Q: What does r2SCAN+rVV10 give for the reaction BuPO3H2 → C4H10O3P* + H* (by C-H scission; BuPO3H2 = butylphosphonic acid) on clean Cu(111) (slab cell with a surface area of 1.48 nm²)?
A: The Bader charge of the reacting Cu atom at the transition state is 0.16 e, the Bader charge of the reacting C atom at the transition state is -0.90 e and the Bader charge of the reacting H atom at the transition state is -0.10 e.